Computed values

- Y4Si2O7S3 in I41/amd, Si vacancy: DFT-HSE06 trap level E$_t$ − E$_v$ (2−/4−) 1.77 eV, trap depth E$_c$ − E$_t$ (2−/4−) 1.76 eV
- chalcopyrite CdGeP2 in I-42d, O on P's site: r2SCAN with HSE06 band edges ZPL position for electron capture by a center of charge +1 0.86 eV, Franck–Condon relaxation energy on electron trapping by the +1 charge state 0.66 eV, average phonon energy ⟨ħω⟩ for electron trapping at a defect of charge +1 11 meV, lower bound on the Huang–Rhys factor S for electron capture in charge state +1 58.0, classical barrier for nonradiative electron capture in the +1 charge state 0.01 eV
- Ba$_2$PtO$_3$ (110) surface in Immm, Ba$_2$PtO$_2$ termination above O, from the bulk band edges: DFT-HSE06 IP 3.5 eV
- B20 rhodium silicide (110) surface, Si termination above RhSi: DFT-r2SCAN mean in-plane tensile surface stress 2.2 N/m
- perovskite lanthanum rhodate (001) surface, 2 O termination above O: DFT-r2SCAN calculated surface electronic gap 0.54 eV
- bixbyite indium(III) oxide (111) surface, 3 O termination above 3 O and 3 O: DFT-r2SCAN position of filled surface states above the valence band edge 0.44 eV, mean in-plane tensile surface stress 2.2 N/m
- TaOAt$_2$ in C2/m: DFT-HSE06 calculated band gap of the monolayer 1.44 eV
- Mg$_2$FeTeO$_6$ (001) surface in P1, Fe termination above 3 O, from the bulk band edges: DFT-HSE06 IP 5.4 eV
- Mn$_4$Si$_7$ in P-4c2, Mn–Si exchange defect, charge: 0: DFT-r2SCAN formation energy of a close antisite pair 4.07 eV
- Cr4AlB6 in Cmmm, (001) surface, ending in half a plane of Cr over AlB6: DFT-r2SCAN mean in-plane tensile surface stress 0.8 N/m
- wolframite nickel(II) tungstate (110) surface, O termination above O, from the bulk band edges: DFT-HSE06 E$_{vac}$ − E$_{CBM}$ 5.2 eV
- Ba$_2$Bi$_2$O$_2$S$_3$ (010) surface in C2/m, S (out of Ba$_2$Bi$_2$O$_2$S$_3$) termination above Ba$_2$Bi$_2$O$_2$S$_2$ (out of Ba$_2$Bi$_2$O$_2$S$_3$) and Ba$_2$Bi$_2$O$_2$S$_3$: r2SCAN+rVV10 mean in-plane tensile surface stress -0.3 N/m